{"formula": "nickel(III) oxide", "sg": "R3̄", "xc": "r2SCAN+U", "B0 [GPa]": 214}
{"formula": "KPrSnTe₃ (potassium praseodymium tin telluride)", "sg": "P3m1", "xc": "r2SCAN+rVV10", "ΔEf [eV per atom]": -1.18}
{"formula": "KCaMoReO8", "sg": "P2/c", "xc": "an optimally tuned hybrid (PBE-based)", "tuned short-range Hartree–Fock exchange fraction [%]": 22.2, "spread of the Wannier function used for tuning [Å²]": 1.11}
{"formula": "As₂PbPo₄", "sg": "C2/m", "xc": "HSE06", "computed bandgap energy [eV]": 0.30}
{"formula": "Sr₇Mn₄O₁₃ (strontium manganese oxide)", "sg": "P2₁/c", "xc": "r2SCAN+U", "ρ [g/cm^3]": 5.11, "decomposition energy (negative if stable) [meV atom⁻¹]": 25}
{"formula": "Y₃CuH₄ (yttrium copper hydride)", "sg": "P4/mmm", "xc": "MS2", "ρ [g/cm^3]": 4.95, "density of states at the Fermi energy [per eV per atom]": 0.40}
{"formula": "CuTaO₃ (copper tantalum oxide)", "sg": "R3̄c", "case": "temperature: 300", "xc": "Boltzmann equation in the hybrid HSE06", "average lattice thermal conductivity at 300 K (HSE06) [W/m·K]": 5.67, "lowest principal lattice thermal conductivity (LTC) at 300 K from an HSE06 phonon BTE calculation [W/m·K]": 5.36, "highest-to-lowest directional ratio of lattice thermal conductivity κl at 300 K obtained by solving the BTE with HSE06": 1.18, "mean fractional phonon linewidth ⟨Γ/ω⟩ at T = 300 K from HSE06 [%]": 4.0, "relative weight of the Wigner coherence term in κ_lat at 300 K (BTE with the HSE06 hybrid functional) [%]": 10.42}
{"formula": "K₄BeSb₂ (potassium beryllium antimonide)", "sg": "R3̄m", "xc": "r2SCAN+rVV10", "ΔEf [eV per atom]": -0.48}
{"formula": "B₂CrO₆Sc", "sg": "R3̄", "xc": "HSE06", "computed minimum vertical gap between the valence and conduction bands [eV]": 4.79}
{"formula": "Be₄WO₇ (beryllium tungsten oxide)", "sg": "F4̄3m", "case": "temperature: 300", "xc": "Boltzmann equation in r2SCAN", "r2SCAN direction-averaged lattice thermal conductivity κL at 300 K [W/m·K]": 43.21, "lattice contribution to the thermal conductivity along the least conducting axis at 300 K, calculated by solving the BTE with the r²SCAN functional [W/m·K]": 43.21, "lattice thermal conductivity anisotropy ratio κ_max/κ_min at 300 K (BTE, r2SCAN)": 1.00, "mean relative phonon linewidth at 300 K (r2SCAN) [%]": 0.6, "Wigner coherence term as a fraction of the total lattice thermal conductivity at 300 K (r2SCAN, Boltzmann transport) [%]": 1.68}
{"formula": "Ti₃Co₂Cu₂Sb₄ (titanium cobalt copper antimonide)", "sg": "P4̄m2", "xc": "r²SCAN", "total magnetic moment per atom [μ_B/atom]": 0.00}
{"formula": "ScSeTe₃Y", "sg": "P1̄", "case": "temperature: 600, bands: hse06, carriers: electrons, doping: 19", "xc": "r2SCAN's bands fitted to HSE06's (with spin-orbit coupling)", "HSE06+SOC band gap of the bands used [eV]": 0.91}
{"formula": "Bi₂TiO₅ (bismuth titanium oxide)", "sg": "Cmc2₁", "xc": "DD-RSH-CAM with spin-orbit coupling", "computed excess of the smallest direct bandgap over the fundamental bandgap at the DD-RSH-CAM level [eV]": 0.02}
{"formula": "CaMg(O2)2", "sg": "P21/c", "case": "gap: G0W0", "xc": "derived from HSE06, and from the Bethe-Salpeter equation (on r2SCAN's bands, from G0W0's gap), with any spin-orbit correction", "optical gap (first bright exciton, SOC-corrected) [eV]": 6.26}
{"formula": "Mg₃SeTe₂", "sg": "Imm2", "xc": "r2SCAN+rVV10 with the gap of HSE06, with independent particles", "k (film, λ = 193 nm)": 1.88, "film RI at 193 nm": 2.12}
{"formula": "LiAl2PS2", "sg": "Cmc21", "xc": "r²SCAN", "total magnetic moment per atom [μ_B/atom]": 0.00}